DFT results

Q: What does HISS give for a carbon divacancy in 4H-silicon carbide (space group P63mc) (at the h site of C and the k site of C, spin moment 1 μB in charge state +3 and 0 μB in charge state +2) (remark: the pair isn't bound at some charges)?
A: The mass-weighted structural difference ΔQ = (Σ mi ΔR_i²)^½ between charge states +3 and +2 is 4.22 amu^½ Å and the peak atomic displacement for the +3/+2 charge-state pair is 0.66 Å.

Task: estimate the HSE06 hybrid DFT result for an arsenic substitutional on oxygen in monoclinic hafnia (on O bonded to 4 Hf at 2.20 Å on average, magnetization 1 μB per cell at charge +4 and 0 μB per cell at charge +3) (remark: it has rearranged away from the named sites; one charge is never the lowest (negative U); an unsure charge correction).
Answer: mass-weighted structural difference ΔQ = (Σ mi ΔR_i²)^½ between charge states +4 and +3 2.47 amu^½ Å and peak atomic displacement for the +4/+3 charge-state pair 0.10 Å

Task: estimate the DD-r2SCAN result for N on O's site in alpha-quartz SiO2 (space group P3221) (net spin 1 μB at charge 0 and 0 μB at charge -1).
Answer: mass-weighted structural difference ΔQ = (Σ mi ΔR_i²)^½ between charge states 0 and -1 1.69 amu^½ Å and peak atomic displacement for the 0/-1 charge-state pair 0.14 Å

Q: What does DD-r2SCAN give for Hf on Si's site in β-Si3N4 (space group P63/m) (net spin 1 μB at charge -1 and 0 μB at charge -2)?
A: The mass-weighted structural difference ΔQ = (Σ mi ΔR_i²)^½ between charge states -1 and -2 is 2.19 amu^½ Å and the peak atomic displacement for the -1/-2 charge-state pair is 0.22 Å.

Task: estimate the DD-r2SCAN result for a substitutional scandium dopant in silicon (Si) (total magnetic moment 1 μB for q = 0 and 0 μB for q = -1).
Answer: mass-weighted structural difference ΔQ = (Σ mi ΔR_i²)^½ between charge states 0 and -1 3.39 amu^½ Å and peak atomic displacement for the 0/-1 charge-state pair 0.40 Å

Q: What does DD-r2SCAN give for Li on Ga's site next to interstitial H in wurtzite GaN (space group P63mc) (net spin 2 μB at charge +1 and 1 μB at charge 0)?
A: The mass-weighted structural difference ΔQ = (Σ mi ΔR_i²)^½ between charge states +1 and 0 is 1.95 amu^½ Å and the peak atomic displacement for the +1/0 charge-state pair is 0.15 Å.